1. cubic boron monoarsenide, substitutional N impurity at the As site (NAs), uncharged: DFT-PBEsol N–B distance to the 4 nearest B neighbors 1.71 Å, N–B bond-stretching force constant (4 nearest B neighbours) 2.7 eV/Å²